Computed values

PBE predicts that Ni₃Zn₂Pt in #12 has a mean distance from Zn to its 12 nearest neighbours of 2.614 Å and a mean distance from Pt to its 12 nearest neighbours of 2.616 Å.